Calculated properties

tetragonal AuIn3 (P4/mmm); DFT (PBE); ⟨ρλ⟩ (orientational average) 9.366 10⁻¹⁶ Ω m²; resistivity–mean free path product in the basal plane 8.893 10⁻¹⁶ Ω m²; product of resistivity and electron mean free path along the c direction 10.48 10⁻¹⁶ Ω m²; Poisson's ratio νH in the Hill approximation 0.430; isotropic aggregate VP 2.224 km/s; speed of sound (shear waves, polycrystal) 0.781 km/s
RuIrNi (P3m1); DFT (PBE); ⟨ρλ⟩ (orientational average) 4.855 10⁻¹⁶ Ω m²; resistivity–mean free path product in the basal plane 4.292 10⁻¹⁶ Ω m²; product of resistivity and electron mean free path along the c direction 6.581 10⁻¹⁶ Ω m²
CoAl (R-3m), on the lattice of AgAl; DFT (PBE); ⟨ρλ⟩ (orientational average) 14.16 10⁻¹⁶ Ω m²; resistivity–mean free path product in the basal plane 12.70 10⁻¹⁶ Ω m²; product of resistivity and electron mean free path along the c direction 18.37 10⁻¹⁶ Ω m²
1T-VS2, in the unit cell of VSe2; PBE+D3(BJ); ⟨ρλ⟩ (orientational average) 27.55 10⁻¹⁶ Ω m²; resistivity–mean free path product in the basal plane 19.44 10⁻¹⁶ Ω m²